Calculated properties

When electrons in LaCuZnP2 (space group P3m1) is calculated with r2SCAN with spin–orbit coupling (remark: The undoped crystal's own electrons and holes change the coefficient by 10 μV/K or more up to 10¹⁸ per cm³ at 300 K, up to 10¹⁹ at 600 K and up to 10²⁰ at 900 K, and the second set's often at heavier doping and lower temperature too. Those values hang on the gap, and on giving electrons and holes the same relaxation time. r2SCAN usually makes a gap too narrow. HSE06 gives these bands a gap of 0.48 eV), the S (600 K, doping 1e+18 cm⁻³) is -74 μV K⁻¹, the S (600 K, doping 1e+19 cm⁻³) is -245 μV K⁻¹, the S (600 K, doping 1e+20 cm⁻³) is -198 μV K⁻¹ and the S (600 K, doping 1e+21 cm⁻³) is -72 μV K⁻¹.